{"formula": "ordered In0.75Ga0.25Br", "sg": "Cmcm", "xc": "hybrid DFT (HSE06)", "computed band gap [eV]": 1.4}
{"formula": "BiTeI", "sg": "C2/m", "xc": "HSE06 with spin-orbit coupling", "computed band gap [eV]": 0.8, "experimental value": "BiTeI (P3m1): optical gap 0.45 eV (295 K, indirect edge, includes participating phonon energy, absorption edge)"}
{"formula": "MnP-type MoAs", "sg": "Pnma", "xc": "DFT (r2SCAN)", "computed band gap [eV]": 0.0}
{"formula": "Ga4B9N9S4", "sg": "P3m1", "xc": "r2SCAN+rVV10", "computed band gap [eV]": 2.0}
{"formula": "NaLi2Mg3N3", "sg": "I-4m2", "xc": "DFT (r2SCAN)", "computed band gap [eV]": 2.4}
{"formula": "CdSb", "sg": "Pbca", "xc": "hybrid DFT (HSE06)", "computed band gap [eV]": 0.5, "experimental value": "band gap 0.48 eV (orthorhombic)"}
{"formula": "LiAl(SO4)2", "sg": "P1", "xc": "hybrid DFT (HSE06)", "computed band gap [eV]": 8.4}
{"formula": "Cs2NaLaSb2", "sg": "P-4m2", "xc": "hybrid DFT (HSE06)", "computed band gap [eV]": 1.9}